Simulation summary

Compound, Functional, Free-carrier plasma energy without interband screening [eV], αs (opaque sample) [%], Light transmittance τv of a 10 nm layer [%], Mean imaginary part of the interband dielectric function from 800 to 2500 nm
antiperovskite Fe3PdN, r²SCAN, 3.44, 48, 26, 29